Q: What does transition-state theory on rev-vdW-DF2//r2SCAN+rVV10 give for the reaction O-H* + O-Si(OH)3* → (O)2Si(OH)2* + H2O (condensation; following O-H* + SiCl4 → O-SiCl3* + HCl and then O-SiCl3* + H2O → O-SiCl2(OH)* + HCl and then O-SiCl2(OH)* + H2O → O-SiCl(OH)2* + HCl and then O-SiCl(OH)2* + H2O → O-Si(OH)3* + HCl; the grafted Si is bonded to one O of the surface) on hydroxylated α-Al2O3(0001) slab carrying 15.3 bridging OH groups per square nanometre (simulation cell of area 1.37 nm²) (remark: not checked against measurements)?
A: The log10 of the rate constant of crossing the barrier in s⁻¹ (100 °C) is -2.1, the log10 of the rate constant of crossing the barrier in s⁻¹ (200 °C) is 1.1, the log10 of the rate constant of crossing the barrier in s⁻¹ (300 °C) is 3.2 and the log10 of the rate constant of crossing the barrier in s⁻¹ (400 °C) is 4.6.

Task: estimate the HSE06 on r2SCAN geometries result for a Zn atom (bonded to 4 O; 3.51 Å from the defect) at an O vacancy holding one H (charge +1; as H on metal; the missing O was bonded to 1 In and 2 Zn; nearest metals Zn at 1.8 Å, In at 2.1 Å, Zn at 2.4 Å, Zn at 3.4 Å and Zn at 3.5 Å) in amorphous In-Zn-O with In:Zn = 1:1 (remark: such values missed their lab check; a learned potential made the glass; the structure isn't a minimum in HSE06).
Answer: quadrupole coupling C_Q of ⁶⁷Zn 33.7 MHz

Task: estimate the r2SCAN on r2SCAN+rVV10 geometries result for a Cl atom (bonded to 3 Co of the surface; one of 3 alike) of reacted PCl3 (split into P (on Co) and 3 × Cl (on Co)) on bare Co(0001) (coverage 1.19 per nm²) (remark: other products may be lower).
Answer: Bader charge of Cl (ground state) -0.53 e, Bader charge of Cl (with the core hole, counting its charge) -0.04 e, adsorbate's gain of Bader electrons with the core hole (which overstates the charge transfer) 0.60 and range of the initial-state Cl 2p3/2 shifts over the like atoms (highest less lowest) 0.06 eV

Q: What does DFT (r2SCAN) give for an O atom (bonded to 4 In; 1.82 Å from the defect) at an O vacancy holding two H (charge +2; as one H on metal and a hydroxyl; the missing O was bonded to 3 In; nearest metals In at 2.2 Å, In at 2.3 Å, In at 2.4 Å, In at 3.2 Å and In at 3.2 Å) in amorphous In2O3 (remark: not checked against measurements; a learned potential made the glass; without the cell's charged background, about 0.2 eV higher per unit of positive charge; with the core hole its sign may differ)?
A: The initial-state O 1s binding-energy shift (relative to its element's mean in the defect-free film) is 0.46 eV and the initial-state O 1s binding-energy shift (relative to the same atom without the defect) is 0.29 eV.

Q: What does r2SCAN+rVV10 give for a wurtzite-phase AlN(0001) layer between two platinum (111) contacts held at the same potential (8 cation planes thick, fcc Pt strained to fit the film, abrupt single-domain model, with 1/3 N removed for each outermost cation at its top interface, polarized toward the top interface, at the interface that the polarization points away from) (remark: not checked against measurements; an electrode reconstructed)?
A: The areal density of contacts from the film's N to the electrode's Pt is 12.0 per nm², the shortest length of contacts from the film's N to the electrode's Pt is 2.17 Å, the mean length of contacts from the film's N to the electrode's Pt is 2.18 Å, the areal density of contacts from the film's Al to the electrode's Pt is 28.0 per nm², the shortest length of contacts from the film's Al to the electrode's Pt is 2.75 Å and the mean length of contacts from the film's Al to the electrode's Pt is 2.99 Å.

Q: What does DFT (r2SCAN) give for Mg hopping between interstitial positions in Mo1 P1 (P-6m2) (remark: not checked against measurements)?
A: The migration barrier (within the (001) plane) is 1.08 eV, the migration barrier (in all three dimensions) is 1.61 eV and the solution energy at the highest saddle (against bulk Mg) is 6.91 eV.

Q: What does RPBE ΔSCF on r2SCAN+rVV10 geometries give for a surface Ti atom (bonded to 7 Si, and to O and C of the adsorbate; level with the adsorbate-free surface's top heavy atom; one of 2 alike) beside intact adsorbed dicobalt hexacarbonyl tert-butylacetylene on bare C54-TiSi2(001) (coverage 0.64 per nm²) (remark: its lab check passed, but had no case like this; the thin slab distorts; the surface is metastable, as it has a lower form; partly dissociated, with a bond stretched by over 18%)?
A: The core-level Ti 2p3/2 binding-energy shift (relative to the substrate's own line) is 0.62 eV.

Q: What does optB88-vdW//rev-vdW-DF2 give for ring-opening reaction of cyclo[CCCHCHCH]* to adsorbed CCHCHCHC over Pt(111) (remark: not checked against measurements)?
A: The reaction energy (each species adsorbed separately) is -1.33 eV.